Simulation summary

Within a study of an altermagnet's splitting in HSE06 (with r²SCAN's k-mesh correction), AgCoF₅ in C2/c (remark: from a coarse k-mesh) is found to have a HSE06-calculated average altermagnetic (AM) splitting of opposite-spin bands of 0.019 eV.